Calculated properties

Calculations on chlorine transfer to the surface (Ti(CH3)Cl3* → Ti(CH3)Cl2* + Cl*) on Si-terminated C54-TiSi2(111) with an initial H adatom density of 17.6 nm⁻² (A = 1.36 nm²) with optB88-vdW//rev-vdW-DF2 (remark: the same calculation in rev-vdW-DF2 missed its lab check on clean surfaces' barriers; the layer has a lower arrangement that the search missed; the barrier may be far too high, as the path may not begin at the reactant's lowest pose; the saddle has no imaginary mode on a rigid slab; the surface itself rearranges; the search may have missed a lower arrangement of the layer; may include a further rebuilding of the surface) yield an energy of the transition state relative to the gas-phase reactant of 0.26 eV and an energy of the transition state less that on the clean surface, both relative to the gas of 0.60 eV.
Calculations on CoSi (cobalt monosilicide) [P213] (B20 structure, uniaxial tension along [100]) with r²SCAN (remark: not checked against measurements) yield an engineering tensile strain at the peak stress of 25 %.
Calculations on the etch reaction MgF2(s) + C2H6(g) → MgF(C2H5)(g) + HF(g) of MgF2 (bulk) [P42/mnm] with ωB97M-V//r²SCAN+rVV10 (remark: only r2SCAN+rVV10 has a lab check's verdict) yield an overall reaction energy per atom removed of 6.31 eV.
Calculations on the reaction Si2H6* → SiH3SiH2* + H* on Ru(10-15) precovered with 2.4 Me-amd per nm² (1.69 nm² cell, Me-amd: N,N'-dimethylacetamidinate) with harmonic transition-state theory on rev-vdW-DF2 (remark: this method missed its lab check on clean surfaces' barriers; any barrier to entering the layer is left out) yield a log10 of the reaction probability per collision from the gas (300 °C, if the layer doesn't block it) of 0.0.
With HSE06, we obtain for P on Si's site next to a vacancy of Hf in HfSiO4 [I41/amd] (charge 0, spin 1/2, about C1 symmetry, nucleus: P with 4 O at 1.50 to 1.56 Å, part of the defect, 4.4 Å from the atom with the most spin) (remark: this charge is never the stable one) a net spin on the atom (in its Voronoi cell) of 0.000 electrons.
Calculations on Ga substituting for Al near the a-Al2O3/a-In3GaZn2O8 interface (at a depth of 0.5 Å in amorphous Al2O3 from interface 1, 4-fold coordinated by O) with TASK (remark: one site in one model; shallow levels aren't counted) yield a stable charge across the gap of amorphous In3GaZn2O8 of 0.00 e.
With rev-vdW-DF2, we obtain for an ordered monolayer of the amine C10H6F17N (R-NH2 → RNH2*, R = 1H,1H,2H,2H-perfluorodecyl) on bare Ta(110) (3.72 molecules per nm², 2 per cell) (remark: this kind of calculation missed its lab check; such tilts were far too large) a mean tilt of the tails from the surface normal of 20.5 degrees.
With r²SCAN ΔSCF on r²SCAN+rVV10 geometries, we obtain for a Hf atom (bonded to 4 Cl, and to O of the surface) of intact adsorbed HfCl4 on bare hexagonal La2O3(0001) (coverage 0.83 per nm²) (remark: not checked against measurements; less sure for a transition metal in a compound) an initial-state part of the Hf 4f7/2 shift (relative to Hf bonded to 4 Cl in gaseous HfCl4) of -1.57 eV.
Calculations on F diffusing interstitially in Ta5N6 [P63/mcm] (highest-energy transition state of 3D migration, F with 2 Ta and 4 N neighbors, host Ta off-site) with r²SCAN (remark: the real crystal is probably full of vacancies, unlike this ideal one) yield a Bader charge of F of -0.72 e and a Bader volume of F of 8.5 Å³.
With HSE06, we obtain for a substitutional In atom adjacent to a substitutional S atom in diamond-cubic germanium [Fd-3m] (lowest formation energy configuration for each q) (remark: one charge would lose its carrier to a band) a transition level above valence band (0/-1) of 0.74 eV, a pressure coefficient of the transition level's height above the valence band (0/-1) of -10 meV/GPa and a pressure coefficient of the transition level's depth below the conduction band (0/-1) of 61 meV/GPa.
Calculations on Sc- and Mo-codoped o-ZrO2 (Pca2₁), Sc at 12.5% and Mo at 6.25% of the cation sublattice (fully relaxed, single Zr26Sc4Mo2O64 SQS) with LDA (remark: not checked against measurements; uncertain, as one strain is very soft) yield a Hill bulk modulus of 199 GPa and a Hill shear modulus of 101 GPa.
Calculations on interstitial O in amorphous In-Ga-Zn oxide (In:Ga:Zn = 1:2:1) (at a site where it rests at charge 0 as a peroxide ion, with O bonded to Ga at 1.93 Å, Zn at 1.99 Å, and O bonded to Ga at 1.84 Å) with HSE06 (relaxed in HSE06) (remark: a learned potential made the glass; not checked against measurements, and a related check on crystals missed; one site in one model) yield an effective correlation energy U of -0.70 eV.
With r²SCAN, we obtain for the recoil ejection of HfF from the surface of hydroxylated monoclinic HfO2(001), with 7.6 bridging OH per nm², then modified (OH replaced by F: 0.9 per nm²) (kick along the outward normal to the group HfF as a whole with ligands that it shared with its neighbours, which has 5 Hf-O and 1 F-Hf bonds to the surface and whose Hf lies 1.75 Å below the highest atom, 1.06 nm² cell at 0 K) (remark: not checked against measurements) a frozen-atom removal energy (to take neutral HfF far away with every atom frozen) of 20.53 eV.
With r²SCAN+rVV10, we obtain for rock salt Zn0.67Mg0.33O with Ge on 4.17% of the cation sites and compensating vacancies on 4.17% of the cation sites (stress-free, one quasi-random Zn28Mg16Ge2O48 cell) an effective coordination number of O of 5.6 and a mean bond length of O of 2.097 Å.
With rev-vdW-DF2, we obtain for HCOOH* to HCO* + OH* conversion on an acac-precovered Ir(111) surface (3.1 acac per nm²) (1.61 nm² cell, acac: acetylacetonate) (remark: this method missed its lab check on clean surfaces' barriers; the layer rearranges into a lower form than its reference; the layer has a lower arrangement that the search missed; counts from the reactant's rearranged layer; the top may be too high, as its layer is in a higher form than the reactant's; the search may have missed a lower arrangement of the layer) an activation barrier from the adsorbed reactant of 0.89 eV.
Calculations on an O atom (bonded to 3 Ga; 3.54 Å from the defect) at interstitial H (charge -1; as a hydroxyl; nearest metals Ga at 2.3 Å, Ga at 2.4 Å, Ga at 2.4 Å, Zn at 2.7 Å and Ga at 3.1 Å) in amorphous Ga-Zn oxide (Ga:Zn = 5:1) with r²SCAN (remark: such values missed their lab check; a learned potential made the glass; metals trap two of the electrons; includes a lasting rearrangement of the glass) yield a quadrupole coupling C_Q of ¹⁷O of 4.51 MHz and a field-gradient asymmetry η of 0.30.
With HSE06, we obtain for an N vacancy near the interface of SiO2 on Si3N4 (model 2) (at a depth of 4.9 Å in amorphous Si3N4 from interface 2, 3-fold coordinated by Si) (remark: one site in one model) a net spin moment (charge state 0) of 1 μB, a shortest distance across the vacancy, Si-Si (charge state 0) of 2.37 Å and a largest Hirshfeld spin of one atom, on Si (charge state 0) of 0.29 μB.
Calculations on the transition state in the aqueous cleavage of the Si-H bond of Si(SiH3)3-H (a cluster model of silicon) by HF (no further explicit waters, etchant at 1 mol/L, direct path with no adduct; at this point: Si-F forms, Si-H breaks and H transfer) with B3LYP-D4/C-PCM yield a Si-H distance (bond to the leaving group) of 1.730 Å, a magnitude of the imaginary frequency of 745 cm-1, a Si-F distance (forming bond) of 2.169 Å and an angle between the forming bond and the bond to the leaving group of 69 degrees.
With r²SCAN, we obtain for Sn-substituted Zn0.67Mg0.33O in the rocksalt structure (cation-site occupancy: 4.17% Sn, 4.17% compensating vacancies) (fully relaxed, single Zn28Mg16Sn2O48 SQS) (remark: not checked against measurements) a lattice constant a of 4.261 Å.
With r²SCAN ΔSCF on r²SCAN+rVV10 geometries, we obtain for a C atom (in C2H5; bonded to 3 H and C) of reacted AlEt3 (split into C4H10Al (on Al and N) and C2H5 (on Al)) on bare AlN(10-10) (coverage 1.08 per nm²) (remark: its lab check passed, but had no case like this; other products may be lower) a core-level C 1s binding energy (from the vacuum level of the adsorbate-free surface, calibrated to one measured line) of 289.65 eV.
Calculations on the reaction Mo((CH3)3CN)2(N(CH3)2)2* → Mo((CH3)3CN)(N(CH3)2)2* + (CH3)3CN* on Si-terminated Mo3Si(110) with r²SCAN+rVV10//rev-vdW-DF2 (remark: the same calculation in rev-vdW-DF2 missed its lab check; the barrier may be far too high, as the path may not begin at the reactant's lowest pose) yield an activation barrier from the adsorbed reactant of 1.48 eV.
Calculations on the aqueous-phase oxidation of Ga(OH)2(H2O)-PH2 (a model cluster for GaP) with H2O2 at the Ga-P bond (no further explicit waters, etchant at 1 mol/L, an alternative to the lowest path found, multistep oxidation) with ωB97M-V/SMD//B3LYP-D4 (remark: this method missed its lab check; probably too high, as this functional overestimates saddles with a long O-O bond; the metal has fewer neighbors than in many solids, so may react far more easily than its film; the metal may hold too few waters; ωB97M-V's barriers on metals are below measured ones) yield a Gibbs energy barrier at 25 °C (largest rise from the reactants or any minimum reached first) of 99.6 kJ/mol.
With HSE06-D3(BJ)//r²SCAN+rVV10, we obtain for the ligand transfer F* + AlCl(CH3)2 → Cl* + AlF(CH3)2, which hands Cl to a top Al atom (originally bonded to 2 O and 2 F; already with 1 Cl in place of as many F) on fluorinated α-Al2O3(0001), with 10.2 F per nm² (1.37 nm² cell) (remark: not checked against measurements; the starting surface has a lower form) an adsorption energy before reaction (negative if bound) of -1.78 eV and a reaction energy (from the separated reactants to the separated products) of 0.90 eV.
Calculations on Hf-substituted perovskite SrZrO3 (2 Hf on Zr sites per 8 formula units) (single stress-free SQS cell, P21/m) with r²SCAN+rVV10 (remark: not checked against measurements) yield a share of O in the valence band edge of 0.95, a share of Zr in the conduction band edge of 0.75, a share of Hf in the conduction band edge of 0.10, a share of Sr in the conduction band edge of 0.08 and a share of O in the conduction band edge of 0.07.
Calculations on the Mg_n cluster (n = 5) on silylated α-cristobalite SiO2(101) (OSiMe3 coverage 2.4 nm⁻², OH coverage 2.4 nm⁻²) (best structure from the search, no reaction with the substrate) with PBEsol (remark: the same calculation in r2SCAN+rVV10 missed its lab check; may include a change of the surface itself; an atom lies within the surface; rests on an intact structure that is metastable against reacting with the surface) yield an energy per atom relative to the bulk metal of 1.20 eV, a binding energy per atom against free atoms (positive if bound) of 0.52 eV and an energy to split into adsorbed clusters of 3 and 2 atoms of 1.14 eV.
With LC-ωPBE-D3(BJ)/SMD//B3LYP-D4, we obtain for the aqueous-phase Si-Si bond-breaking reaction of OH⁻ with SiH2-SiH2 in cyclic SiH2(SiH2)4 (a model compound for amorphous Si) (1 M etchant, 3 more waters treated explicitly, associative channel) (remark: this method missed its lab check) a Gibbs energy of the reactant complex relative to the separated reactants (25 °C) of 35.2 kJ/mol, a Gibbs energy of the first transition state relative to the separated reactants (Si-O forms, 25 °C) of 51.6 kJ/mol, a Gibbs energy of the first intermediate relative to the separated reactants (adduct, 25 °C) of 33.8 kJ/mol, a Gibbs energy of the second transition state relative to the separated reactants (Si-Si breaks, 25 °C) of 68.8 kJ/mol, a Gibbs energy of the second intermediate relative to the separated reactants (with the bond broken and a new group on the center, 25 °C) of 33.4 kJ/mol and a Gibbs energy of the third transition state relative to the separated reactants (H transfer, 25 °C) of 41.1 kJ/mol.
Calculations on the reaction 1/2 Br2(g) → Br(surface) on initially bare Si0.5Ge0.5(100), with buckled dimers (p(2×2)), after adsorbing 9.8 Br per nm² (1.23 nm² cell) with RPBE//r²SCAN+rVV10 (remark: r2SCAN+rVV10 missed its lab check on metals; a rebuilt layer, which a real surface needn't reach; one random arrangement of the alloy) yield a mean reaction energy (from zero up to this coverage) of -1.28 eV and a mean reaction energy (from 8.2 per nm² up to this coverage) of -0.85 eV.
With LAK with a full core hole on r²SCAN geometries, we obtain for an O atom (neighbours In at 2.05 Å (which has 5 O), Zn at 2.05 Å (4 O), Zn at 2.06 Å (4 O), In at 2.16 Å (5 O); 2.5 Å from the defect) at an O vacancy (charge +2; the missing O was bonded to 2 In and 2 Zn; nearest metals In at 2.3 Å, In at 2.5 Å, Zn at 2.5 Å, Zn at 2.7 Å and Zn at 2.8 Å) in amorphous indium gallium zinc oxide with an atomic ratio of In:Ga:Zn = 5:1:3 (remark: such values missed their lab check; a learned potential made the glass; includes a lasting rearrangement of the glass) a shift of the onset of the O K-edge absorption (relative to the same atom without the defect) of 0.41 eV and a shift of the centroid of the O K-edge absorption (relative to the same atom without the defect) of -0.27 eV.
Calculations on a zero-bias MIM junction of FE HfO2(111) (Pca2_1) with Ru(0001) on both sides (6 cation planes thick, hcp Ru strained to fit the film, abrupt single-domain model, polarization counted from cubic fluorite, with 1/2 N added for each outermost cation at its top interface) with r²SCAN+rVV10 (remark: not checked against measurements) yield a difference between the polarities in the two interfaces' mean electron barrier (polarized up minus down) of -0.06 eV, an energy difference between the polarities (polarized up minus down) of -0.43 J/m² and a voltage on the top electrode that makes both polarities equally stable (to first order) of 0.64 V.
With r²SCAN+rVV10, we obtain for a free-standing (100) nanosheet of β-Ga2O3 (C2/m) containing 6 layers of cations (indices based on a 12.2 × 3.0 × 5.8 Å unit cell, 2×1 supercell, coverage of 5 H2O per 35 Å² on each side) (remark: not checked against measurements; some molecules are loosely bound and turn easily; sensitive to the arrangement of H) a spacing between cation layers 1 and 2 (counted from the face with the higher vacuum level) of 2.977 Å, a spacing between cation layers 2 and 3 (counted from the face with the higher vacuum level) of 2.985 Å, a spacing between cation layers 3 and 4 (counted from the face with the higher vacuum level) of 2.969 Å, a spacing between cation layers 4 and 5 (counted from the face with the higher vacuum level) of 2.985 Å and a spacing between cation layers 5 and 6 (counted from the face with the higher vacuum level) of 2.977 Å.
With ωB97M-V//r²SCAN+rVV10, we obtain for B2H6 on an isolated monolayer of WS2 (molecular adsorbate, areal density 0.72 nm⁻²) (remark: not checked against measurements) an adsorption energy (negative if bound) of -0.27 eV.
Calculations on Y migration by the vacancy mechanism in TaB2 [P6/mmm] (on Ta's site, paired with a vacancy of Ta) with RPBE on r²SCAN geometries (remark: not checked against measurements; activation energies built on it missed their lab check) yield a migration barrier (within the (001) plane) of 6.01 eV, a upper bound on the migration barrier (in all three dimensions) of 9.73 eV and a top of the highest hop in which the guest moves (above the lowest guest-vacancy pair) of 5.48 eV.